Calculated properties

When neutral Hf on the Cu site (13-fold site) in tetragonal ordered Hf₀.₅Ti₁.₅Cu (space group P4mm) (24-atom cell) is calculated with optB88-vdW, the N(E) within ~0.4 eV of E_F is 0.957 states/eV per atom.
We ran DFT-HSE06 on Cd at the Cu position in khatyrkite (CuAl₂) (12.5% Cd) and found that its N(E) within ~0.4 eV of E_F is 0.286 states/eV per atom.
When a neutral vacant Zn site (site 1 of 2) in tetragonal Al₁₂GaZn₃ (space group P4/mmm) (32-atom cell) is calculated with r2SCAN+rVV10, the N(E) within ~0.4 eV of E_F is 0.370 states/eV per atom.
When neutral Au on the Sn site (site 2 of 3) in trigonal Bi₃Sn₃Cu₅Au (space group P3m1) (36-atom cell) is calculated with DFT-r2SCAN, the N(E) within ~0.4 eV of E_F is 0.365 states/eV per atom.
We ran DFT-HSE06 on rhombohedral In₂Ir₃Zr₂ (space group R3̄m) and found that its N(E) within ~0.4 eV of E_F is 0.229 states/eV per atom.
We ran DFT-HSE06 on monoclinic ZnY₆Se₅ (space group C2/m) and found that its N(E) within ~0.4 eV of E_F is 0.290 states/eV per atom.
When neutral Al on the Mg site (14-fold site) in tetragonal AlLa₅Mg₄ (space group P4/mmm) (40-atom cell) is calculated with DFT-HSE06, the N(E) within ~0.4 eV of E_F is 0.786 states/eV per atom.
We ran DFT (LDA) on MnPt8 (space group I4/mmm) and found that its N(E) within ~0.4 eV of E_F is 1.214 states/eV per atom, its spin polarization near E_F is 24.01 % and its max. atomic spin moment m_s is 3.467 Bohr magnetons.
When N substituting for O in BaVO2H (space group Pmmm) (1 in 12) is calculated with DFT-r2SCAN, the N(E) within ~0.4 eV of E_F is 0.253 states/eV per atom, the spin polarization near E_F is 98.16 %, the total spin magnetic moment of the cell is 11 Bohr magnetons and the max. atomic spin moment m_s is 1.783 Bohr magnetons.
When Ti2TaSiGe5 (space group C2) is calculated with DFT-HSE06, the N(E) within ~0.4 eV of E_F is 0.260 states/eV per atom and the energy relative to the composition-weighted average of Ti₂TaGe₆ and Ti₂TaSi₆ in their C222 forms is 7.542 meV atom⁻¹.
When rhombohedral tantalum disulfide (space group R3̄m) is calculated with HSE06+D3(BJ), the N(E) within ~0.4 eV of E_F is 0.345 states/eV per atom.
When a neutral vacant Pd site (12-fold site) in trigonal Pd₈YCaB₂ (space group P3̄1m) (36-atom cell) is calculated with r2SCAN+rVV10, the N(E) within ~0.4 eV of E_F is 0.290 states/eV per atom.
We ran DFT-HSE06 on Mn at the Cu position in orthorhombic lanthanum cuprate (1 in 4) (remark: doubtful: the cells may be in different spin or electronic states, so their differences needn't come from the stated change) and found that its N(E) within ~0.4 eV of E_F is 0.001 states/eV per atom.
When Zn at the Au position in tetragonal AuPt₆Rh (space group P4/mmm) (1 in 4) is calculated with DFT-r2SCAN, the N(E) within ~0.4 eV of E_F is 1.347 states/eV per atom.
We ran WC on hexagonal Ag₃Pt₂Y₃ (space group P6̄2m) and found that its N(E) within ~0.4 eV of E_F is 0.579 states/eV per atom.
When trigonal niobium monosulfide (space group P3m1) is calculated with HISS, the N(E) within ~0.4 eV of E_F is 0.482 states/eV per atom.
When Ru substituting for Ir in TaIr2Cu (space group I4/mmm) (1 in 16) is calculated with DFT-HSE06, the N(E) within ~0.4 eV of E_F is 0.383 states/eV per atom.
When orthorhombic Ag₂Nb₃ (space group Fmmm) is calculated with HISS, the N(E) within ~0.4 eV of E_F is 0.491 states/eV per atom.
When V4AuSiB2 (space group Amm2) is calculated with r2SCAN+D3(BJ), the N(E) within ~0.4 eV of E_F is 0.561 states/eV per atom.
We ran DFT-PBEsol on tetragonal ordered Fe₆GaSi₀.₅Ge₀.₅ (space group I4/mmm) and found that its N(E) within ~0.4 eV of E_F is 0.939 states/eV per atom, its spin polarization near E_F is -10.66 %, its max. atomic spin moment m_s is 2.484 Bohr magnetons, its m_L (most magnetic element) is 0.042 Bohr magnetons and its energy relative to the composition-weighted average of Fe₆GaSi and Fe₆GaGe in their P4/mmm forms is -0.321 meV atom⁻¹.
We ran DFT-PBEsol on Cr at the Fe position in filled skutterudite Fe₄EuSb₁₂ (1 in 8) (remark: not the ground state; doubtful: the cells may be in different spin or electronic states, so their differences needn't come from the stated change) and found that its N(E) within ~0.4 eV of E_F is 0.871 states/eV per atom, its spin polarization near E_F is 45.07 % and its total spin magnetic moment of the cell is 14.09 Bohr magnetons.
When tetragonal Nb₅Ba₂O₉ (space group P4/mmm) is calculated with MGGAC, the N(E) within ~0.4 eV of E_F is 0.174 states/eV per atom.
We ran DFT-PBEsol on Sn at the In position in tetragonal In₂BaSb (space group P4mm) (1 in 16) and found that its N(E) within ~0.4 eV of E_F is 0.333 states/eV per atom.
When a neutral vacant Ni site (site 2 of 2) in hexagonal Ni₆PtGe (space group P6̄m2) (24-atom cell) is calculated with DFT-PBEsol, the N(E) within ~0.4 eV of E_F is 1.451 states/eV per atom, the spin polarization near E_F is -16.61 %, the total spin magnetic moment of the cell is 3.807 Bohr magnetons and the max. atomic spin moment m_s is 0.277 Bohr magnetons.
When monoclinic Cr₁₅Sb (space group Cm) (middle pair) is calculated with MS0, the N(E) within ~0.4 eV of E_F is 0.809 states/eV per atom.
When Ta at the Ni position in tetragonal nickel aluminate (space group I4₁/amd) (1 in 4) is calculated with BEEF-vdW, the N(E) within ~0.4 eV of E_F is 0.280 states/eV per atom, the spin polarization near E_F is -76.34 %, the total spin magnetic moment of the cell is 3 Bohr magnetons and the max. atomic spin moment m_s is 1.294 Bohr magnetons.
We ran DFT-PBEsol on neutral Zn on the Ag site in rhombohedral Zn₂AgBa (space group R3m) (32-atom cell) and found that its N(E) within ~0.4 eV of E_F is 0.590 states/eV per atom.
When tetragonal Pt₂RhTa₃ (space group P4/mmm) is calculated with DFT-PBEsol, the N(E) within ~0.4 eV of E_F is 0.642 states/eV per atom, the Voigt–Reuss–Hill shear modulus is 116.5 GPa, the Young's modulus E in the Hill approximation is 305.4 GPa, the second-order elastic constant C11 is 479.8 GPa, the second-order elastic constant C12 is 129.7 GPa and the second-order elastic constant C13 is 182.7 GPa.
We ran DFT-HSE06 on orthorhombic Nb₂MnGe (space group Ama2) (remark: doubtful: a missing or small moment may come from starting with too little spin, or none) and found that its N(E) within ~0.4 eV of E_F is 0.403 states/eV per atom, its Voigt–Reuss–Hill shear modulus is 99.36 GPa, its Young's modulus E in the Hill approximation is 257.3 GPa, its maximum zone-centre vibrational frequency of the computational cell is 339.4 1/cm and its energy relative to the composition-weighted average of Mn₃Ge and Nb₃Ge in their Pm3̄n forms is 419.7 meV atom⁻¹.
When I at the Te position in rhombohedral PtTe (space group R3̄m) (1 in 26) is calculated with DFT-r2SCAN, the N(E) within ~0.4 eV of E_F is 0.419 states/eV per atom.
We ran DFT-PBEsol on C at the N position (site 5 of 7) in rhombohedral Ti₃Hf₄N₇ (space group R3m) (4.76% C) and found that its N(E) within ~0.4 eV of E_F is 0.343 states/eV per atom.
When Ag substituting for Ta in TaSi2 (space group P3212) (1 in 9) is calculated with DFT-PBEsol, the N(E) within ~0.4 eV of E_F is 0.309 states/eV per atom.